First-principles data

At the r2SCAN ΔSCF on r2SCAN+rVV10 geometries level, a Sn atom (in C4H13N2OSn; bonded to 2 N and O, and to 2 O of the surface) of the adsorbed product of the step O-Sn(NMe2)3* + H2O → O-Sn(NMe2)2(OH)* + HNMe2 (earlier: Sn(NMe2)4 binds at O-H and loses NMe2 as HNMe2) on hydroxylated monoclinic HfO2(-111), with 2.3 terminal OH and 2.3 bridging OH per nm² (coverage 0.76 per nm²) (remark: its lab check passed, but had no case like this; its calibration, in a metal, may not carry over; the product may have lower forms) shows a core-level Sn 3d5/2 binding energy (from the vacuum level of the adsorbate-free surface, calibrated to one measured line) of 491.64 eV.
According to r²SCAN, a nitrogen–beryllium defect pair (NP–BeIn) in cubic InP [F-43m] (charge +2, Cs symmetry, local vibrational mode: the 6th highest of 9 found about its light atoms, in a phonon gap) has a share of the mode's kinetic energy (on a P 2.16 Å from the defect's Be, the higher in share of 2 such) of 0.15, a share of the mode's kinetic energy (on a P 2.16 Å from the defect's Be, the lower in share of 2 such) of 0.15, a share of the mode's kinetic energy (on the defect's Be) of 0.12, a share of the mode's kinetic energy (on a nearby P, the highest in share of 3 such) of 0.09, a share of the mode's kinetic energy (on a nearby P, the 2nd highest in share of 3 such) of 0.08 and a share of the mode's kinetic energy (on a nearby P, the 3rd highest in share of 3 such) of 0.07.
At the HSE06 level, a nitrogen–beryllium defect pair (NC–BeC) in cubic C [Fd-3m] (in its lowest form at each charge) (remark: a charge isn't stable at this strain) shows a transition level above the valence band top at -2% biaxial strain in the (001) plane in the most favourable orientation (+1/0) of -0.090 eV and a transition level above the valence band top at +2% biaxial strain in the (001) plane in the most favourable orientation (+1/0) of -0.117 eV.
According to r2SCAN + T-matrix and Boltzmann transport, gallium-site iron (FeGa) in zinc-blende GaSb (charge -1, 4 unpaired electrons, no free-carrier scattering, 1e20 defects/cm³) (remark: this method missed its lab check on dopants that give free carriers; the defect's scattering is probably a little low; leaves out scattering by the defect's spin or reorientation) has a mean phonon-defect scattering rate (0.5 THz) of 0.10 ns⁻¹, a mean phonon-defect scattering rate (1 THz) of 2.5 ns⁻¹, a mean phonon-defect scattering rate (1.5 THz) of 22 ns⁻¹, a mean phonon-defect scattering rate (2 THz) of 26 ns⁻¹ and a mean phonon-defect scattering rate (3 THz) of 2.6 ns⁻¹.
At the r²SCAN level, a Zn atom (bonded to 4 O; 2.34 Å from the defect) at interstitial H (charge +1; as a hydroxyl; nearest metals Zn at 2.3 Å, Ga at 2.5 Å, Ga at 2.6 Å, In at 2.6 Å and In at 2.9 Å) in amorphous mixed oxide of indium, gallium and zinc in the atomic proportions 2:1:3 (remark: such values missed their lab check; a learned potential made the glass) shows a quadrupole coupling C_Q of ⁶⁷Zn of 21.4 MHz and a field-gradient asymmetry η of 0.85.
At the optB88-vdW//rev-vdW-DF2 level, adsorbed CH<sub>2</sub>NH on the Al/Cu-terminated (001) facet of the η2 phase of CuAl (lattice parameters a > c > b) (remark: the same calculation in rev-vdW-DF2 missed its lab check) shows an adsorption energy (negative if bound) of -2.29 eV and a formation energy (against CH4(g), NH3(g) and H2(g)) of 0.05 eV.
At the PBEsol on r2SCAN geometries level, vacancy-mediated chromium diffusion in trigonal Ta<sub>2</sub>C [P-3m1] (on Ta's site, paired with a vacancy of Ta, rich limits set by the pure elements or spontaneous vacancies, ignoring other compounds) (remark: the same calculation in r2SCAN missed its lab check; diffusion in real samples may be far faster) shows an activation energy of diffusion with equilibrium vacancies (Ta-rich) of 8.72 eV and an activation energy of diffusion with equilibrium vacancies (C-rich) of 7.72 eV.
At the ωB97M-V/SMD//B3LYP-D4 level, the SiF<sub>3</sub>-C<sub>2</sub>H<sub>5</sub> cluster (modelling a low-k film, as deposited or after a plasma) undergoing Si-C bond cleavage by HF<sub>2</sub>⁻ in water (3 further explicit waters, etchant at 1 mol/L, associative path) (remark: this method missed its lab check; the change with temperature is unreliable) shows a Gibbs energy barrier at 80 °C (largest rise from the reactants or any minimum reached first) of 121.4 kJ/mol and a log10 of the Eyring rate per bond in s⁻¹ (80 °C, 1 mol/L of etchant) of -5.1.
At the HSE06 ΔSCF on r2SCAN+rVV10 geometries level, a Ge atom (in GeH3; bonded to 3 H, and to N of the surface) of reacted GeH4 (split into GeH3 (on N) and H (on Ga)) on clean GaN(10-10) (coverage 1.01 per nm²) (remark: not checked against measurements; a 3p hole stands in for the 3d one; other products may be lower) shows a core-level Ge 3d5/2 binding-energy shift (relative to Ge bonded to 4 H in gaseous GeH4) of -0.78 eV.
At the harmonic transition-state theory on optB88-vdW//rev-vdW-DF2 level, cleavage of CoH(PF<sub>3</sub>)<sub>4</sub>* into Co(PF<sub>3</sub>)<sub>4</sub>* + H* on a CoSi<sub>2</sub>(111) slab terminated by Si and pre-covered by 2.7 N(CH<sub>3</sub>)<sub>2</sub> per nm² (1.49 nm² cell) (remark: the same calculation in rev-vdW-DF2 missed its lab check on clean surfaces' barriers; may be too fast, as any rise to the separated fragments isn't counted) shows a log10 of the forward rate constant in s⁻¹ (200 °C) of 13.0, a log10 of the forward rate constant in s⁻¹ (300 °C) of 13.1, a log10 of the forward rate constant in s⁻¹ (400 °C) of 13.1 and a log10 of the reaction probability per collision from the gas (300 °C, if the layer doesn't block it) of 0.0.
According to r2SCAN with half a core hole, an O atom (neighbours In at 2.02 Å (which has 4 O), In at 2.09 Å (5 O), In at 2.16 Å (5 O); 2.61 Å from the defect) at an O vacancy (charge 0; the missing O was bonded to 1 In, 1 Ga and 1 Zn; nearest metals Zn at 1.6 Å, Ga at 1.6 Å, In at 2.2 Å, Ga at 3.2 Å and Ga at 3.7 Å) in amorphous In-Ga-Zn oxide (In:Ga:Zn = 3:2:1) (1 eV broadening, energy scale calibrated to ZnO's measured peak) (remark: such values missed their lab check; a learned potential made the glass) has an onset of the O K-edge absorption (where the cross-section reaches 0.25 Mb) of 530.93 eV, a centroid of the O K-edge absorption (over 528 to 548 eV) of 538.27 eV, a peak energy of the O K-edge absorption (1st of 2 peaks) of 532.1 eV and a peak energy of the O K-edge absorption (2nd of 2 peaks) of 538.3 eV.
At the r2SCAN-D4/SMD//B3LYP-D4 level, aqueous ClO⁻ oxidation of the corner SiF-Si bond on an H-terminated Si10 cage representing Si(111) (3 further explicit waters, etchant at 1 mol/L, multistep oxidation) (remark: this method missed its lab check) shows a Gibbs energy of the reactant complex relative to the separated reactants (25 °C) of 36.9 kJ/mol, a Gibbs energy of the intermediate relative to the separated reactants (adduct, 25 °C) of 12.7 kJ/mol, a Gibbs energy of the second transition state relative to the separated reactants (Si-O forms, Si-Si breaks and O-Cl breaks, 25 °C) of 7.2 kJ/mol and a Gibbs energy of the product complex relative to the separated reactants (25 °C) of -435.7 kJ/mol.